Computed values

| Compound | Space group | System | Functional | VBM depth below vacuum [eV] |
|---|---|---|---|---|
| Sn₂H₃CPO₃Cl₂ | P1̄ | (011̄) slab, SnH-terminated, with Cl beneath, from the bulk band edges | DFT-HSE06 | 6.33 |
| Ti₆Ga₂O | Fm3̄m | (110) slab, terminated by 2 Ti, with Ti₂Ga₂O beneath, from the bulk band edges | DFT-r2SCAN | 3.70 |
| RuIn₃ | P4₂/mnm | (001) slab, In-terminated, with In beneath, from the bulk band edges | DFT-r2SCAN | 3.89 |
| Bi₂TeO₆ | Cmce | (110) slab, terminated by a half-occupied layer of TeO₂, with O beneath, from the bulk band edges | DFT-HSE06 | 7.46 |